{"formula": "Zr2NiSbP", "sg": "No. 194", "case": "+1.2% biaxial strain in the (0001) plane", "xc": "PBEsol+DMFT", "largest paramagnetic-state d-shell local moment at long times [μ_B]": 0.028, "largest instantaneous d-electron local moment [μ_B]": 0.985, "mass enhancement m*/m": 1.035}
{"formula": "HfTa3Nb4", "sg": "No. 65", "xc": "PBEsol+DMFT", "largest paramagnetic-state d-shell local moment at long times [μ_B]": 0.167, "largest instantaneous d-electron local moment [μ_B]": 1.750, "mass enhancement m*/m": 1.073}
{"formula": "Mn2CoPd", "sg": "No. 123", "xc": "PBEsol+DMFT", "largest paramagnetic-state d-shell local moment at long times [μ_B]": 3.681, "largest instantaneous d-electron local moment [μ_B]": 3.808}
{"formula": "L12 Ni3Sn", "sg": "Pm-3m", "case": "+1% biaxial strain in the (001) plane, other dimensions held", "xc": "PBEsol+DMFT", "largest paramagnetic-state d-shell local moment at long times [μ_B]": 0.103, "largest instantaneous d-electron local moment [μ_B]": 0.993, "mass enhancement m*/m": 1.645}
{"formula": "MnFe2PtNi2", "sg": "No. 99", "case": "+2% biaxial strain in the (001) plane, other dimensions held", "xc": "PBEsol+DMFT", "largest paramagnetic-state d-shell local moment at long times [μ_B]": 3.555, "largest instantaneous d-electron local moment [μ_B]": 3.711}
{"formula": "Hf3FeIr2", "sg": "No. 123", "xc": "PBEsol+DMFT", "largest paramagnetic-state d-shell local moment at long times [μ_B]": 0.811, "largest instantaneous d-electron local moment [μ_B]": 1.821, "mass enhancement m*/m": 1.629}
{"formula": "MnGaGe", "sg": "No. 129", "case": "+1% biaxial strain in the (001) plane", "xc": "PBEsol+DMFT", "largest paramagnetic-state d-shell local moment at long times [μ_B]": 1.855, "largest instantaneous d-electron local moment [μ_B]": 2.550}
{"formula": "manganese(II) hydride (MnH2)", "sg": "No. 139", "case": "at 10 GPa", "xc": "PBEsol+DMFT", "remark": "not the ground state", "largest paramagnetic-state d-shell local moment at long times [μ_B]": 1.117, "largest instantaneous d-electron local moment [μ_B]": 2.156, "mass enhancement m*/m": 2.454}
{"formula": "CdMnOS", "sg": "No. 129", "xc": "PBEsol+DMFT", "remark": "not the ground state", "largest paramagnetic-state d-shell local moment at long times [μ_B]": 4.697, "largest instantaneous d-electron local moment [μ_B]": 4.728}
{"formula": "SrTiH4", "sg": "R-3m", "xc": "PBEsol+DMFT", "largest paramagnetic-state d-shell local moment at long times [μ_B]": 0.664, "largest instantaneous d-electron local moment [μ_B]": 1.794, "mass enhancement m*/m": 1.767}
{"formula": "RuGe4", "sg": "No. 152", "xc": "PBEsol+DMFT", "largest paramagnetic-state d-shell local moment at long times [μ_B]": 0.091, "largest instantaneous d-electron local moment [μ_B]": 1.429, "mass enhancement m*/m": 1.035}
{"formula": "MnNi6Al", "sg": "No. 123", "xc": "PBEsol+DMFT", "largest paramagnetic-state d-shell local moment at long times [μ_B]": 3.400, "largest instantaneous d-electron local moment [μ_B]": 3.598}
{"formula": "TiCoCuNi", "sg": "No. 216", "xc": "PBEsol+DMFT", "largest paramagnetic-state d-shell local moment at long times [μ_B]": 0.465, "largest instantaneous d-electron local moment [μ_B]": 1.629, "mass enhancement m*/m": 1.592}
{"formula": "MnPtNi2", "sg": "P4/mmm", "xc": "PBEsol+DMFT", "largest paramagnetic-state d-shell local moment at long times [μ_B]": 3.573, "largest instantaneous d-electron local moment [μ_B]": 3.734}
{"formula": "Sr2Rh2Fe", "sg": "Immm", "xc": "PBEsol+DMFT", "remark": "not the ground state", "largest paramagnetic-state d-shell local moment at long times [μ_B]": 2.656, "largest instantaneous d-electron local moment [μ_B]": 2.820}
{"formula": "NbMoCo10", "sg": "No. 148", "xc": "PBEsol+DMFT", "largest paramagnetic-state d-shell local moment at long times [μ_B]": 0.436, "largest instantaneous d-electron local moment [μ_B]": 1.765, "mass enhancement m*/m": 1.673}
{"formula": "Ba2AuNiSb2", "sg": "No. 187", "xc": "PBEsol+DMFT", "largest paramagnetic-state d-shell local moment at long times [μ_B]": 0.554, "largest instantaneous d-electron local moment [μ_B]": 0.993, "mass enhancement m*/m": 2.869}
{"formula": "Z phase (NbCrN)", "case": "-0.8% biaxial strain in the (100) plane", "xc": "PBEsol+DMFT", "largest paramagnetic-state d-shell local moment at long times [μ_B]": 0.120, "largest instantaneous d-electron local moment [μ_B]": 1.903, "mass enhancement m*/m": 1.215}
{"formula": "ZrNi4Sb", "sg": "No. 216", "case": "+2.4% biaxial strain in the (001) plane, other dimensions held", "xc": "PBEsol+DMFT", "largest paramagnetic-state d-shell local moment at long times [μ_B]": 0.142, "largest instantaneous d-electron local moment [μ_B]": 1.012, "mass enhancement m*/m": 1.625}
{"formula": "TiZrVTe6", "sg": "No. 8", "xc": "PBEsol+DMFT", "largest paramagnetic-state d-shell local moment at long times [μ_B]": 1.805, "largest instantaneous d-electron local moment [μ_B]": 2.427, "mass enhancement m*/m": 2.520}
{"formula": "vanadium mononitride (VN)", "sg": "No. 109", "xc": "PBEsol+DMFT", "largest paramagnetic-state d-shell local moment at long times [μ_B]": 0.000, "largest instantaneous d-electron local moment [μ_B]": 1.671}
{"formula": "FeCo3Al4", "sg": "No. 123", "xc": "PBEsol+DMFT", "largest paramagnetic-state d-shell local moment at long times [μ_B]": 0.485, "largest instantaneous d-electron local moment [μ_B]": 1.685, "mass enhancement m*/m": 1.517}
{"formula": "FeB-type MnB", "sg": "Pnma", "case": "+1.5% biaxial strain in the (010) plane", "xc": "PBEsol+DMFT", "largest paramagnetic-state d-shell local moment at long times [μ_B]": 1.318, "largest instantaneous d-electron local moment [μ_B]": 2.291, "mass enhancement m*/m": 3.040}
{"formula": "Pd6In2SnSb", "sg": "No. 187", "xc": "PBEsol+DMFT", "largest paramagnetic-state d-shell local moment at long times [μ_B]": 0.019, "largest instantaneous d-electron local moment [μ_B]": 0.691, "mass enhancement m*/m": 1.017}